First-principles data

With HSE06, we obtain for the (0001) AgCu2Al4 surface in No. 166 (t_film = 15.3 Å) (remark: doubtful) a density of states within about 0.2 eV of the Fermi energy of 0.216 states/eV per atom.

With LDA, we obtain for NbNi4Ag in No. 216 a density of states within about 0.4 eV of the Fermi energy of 0.716 states/eV per atom, a shear modulus (VRH average) of 108.7 GPa, a Hill-averaged Young's modulus of 283.5 GPa, an elastic stiffness c11 of 360.8 GPa, an elastic stiffness c12 of 181.5 GPa and an elastic stiffness c44 of 123.6 GPa.

With r²SCAN+SOC, we obtain for a Pt_{Pd} center in Sr2PdNiAs4 in No. 6 (substituted fraction x = 1/4) (remark: doubtful: it includes the strain energy of another functional's geometry) a substitution energy E_sub of -0.1 eV.

With HLE17, we obtain for the (10-10) surface of SrCa2O3 in P-3m1 (9.0 Å film) an IP of 3.7 eV.

Calculations on MgLa2Si2 in No. 127 with AM05 yield a density of states within about 0.4 eV of the Fermi energy of 0.453 states/eV per atom.

With TASK, we obtain for a S_{O} center (site 3 of 4) in K2CdP2O7 in No. 15 (substituted fraction x = 1/14) a calculated largest energy gap near the Fermi level of 4.811 eV and a calculated HOMO-LUMO gap of 4.811 eV.

With r²SCAN+D3(BJ), we obtain for a Sb_{S} center (site 1 of 4) in ordered Ga0.625Al0.375Se0.5S0.5 in No. 156 (substituted fraction x = 1/12) a substitution energy E_sub of 3.2 eV.

With HSE06, we obtain for an Au_{Ge} center (6-fold site) in Ge3N4 in No. 141 (substituted fraction x = 1/12) a calculated largest energy gap near the Fermi level of 1.710 eV and a calculated HOMO-LUMO gap of 0.000 eV.